Simulation summary

PBEsol + spin-orbit coupling run on CuLaSb2 (space group P4/nmm, tetragonal) finished: maximum phonon energy = 22 meV
r2SCAN run on GaZn15 (space group P-6m2, hexagonal) finished: maximum phonon energy = 28 meV
r2SCAN run on AlPtTm (space group Pnma, orthorhombic) finished: maximum phonon energy = 38 meV
PBEsol + spin-orbit coupling run on SScTe (space group Cmcm, orthorhombic) finished: maximum phonon energy = 38 meV
r2SCAN run on AsP2SY4 (space group P2/m, monoclinic) finished: maximum phonon energy = 39 meV
PBEsol + spin-orbit coupling run on Sc4SbS2 (space group Cmcm) finished: maximum phonon energy = 50 meV
r2SCAN run on CaMgPd (space group Pnma, orthorhombic) finished: maximum phonon energy = 32 meV
r2SCAN run on In4NiSr (space group Cmcm, orthorhombic) finished: maximum phonon energy = 26 meV
r2SCAN run on B2 RuTi finished: maximum phonon energy = 48 meV
r2SCAN run on Zr3InN (space group Cmcm) finished: maximum phonon energy = 64 meV
r2SCAN run on As2Ru2Sr (space group I4/mmm, tetragonal) finished: maximum phonon energy = 35 meV
PBEsol + spin-orbit coupling run on Hf2IrV3 (space group R-3m, rhombohedral) finished: maximum phonon energy = 45 meV
r2SCAN run on dinickel phosphide (space group P-62m, hexagonal) finished: maximum phonon energy = 58 meV
r2SCAN run on CuSmSn (space group P6_3mc, hexagonal) finished: maximum phonon energy = 23 meV
PBEsol on HSE06 bands + spin-orbit coupling run on CdTe2Zn (space group P-4m2, tetragonal), CB electrons finished: maximum phonon energy = 24 meV
r2SCAN run on ErInPd (space group P-62m, hexagonal) finished: maximum phonon energy = 24 meV
r2SCAN run on Al2Fe3Si4 (space group Cmcm, orthorhombic) finished: maximum phonon energy = 62 meV
r2SCAN run on FeB-type HfSi (space group Pnma) finished: maximum phonon energy = 52 meV
r2SCAN run on Cu2PTi (space group I4_1/amd, tetragonal) finished: maximum phonon energy = 47 meV
PBEsol + spin-orbit coupling run on tantalum disilicide (space group I4/mmm, tetragonal) finished: maximum phonon energy = 45 meV
r2SCAN run on Ge5La (space group Immm, orthorhombic) finished: maximum phonon energy = 28 meV
r2SCAN run on Nb3B2 (space group P4/mbm) finished: maximum phonon energy = 80 meV
r2SCAN run on Nb5S4 (space group I4/m, tetragonal) finished: maximum phonon energy = 45 meV
PBEsol + spin-orbit coupling run on Au2Sr (space group Imma, orthorhombic) finished: maximum phonon energy = 18 meV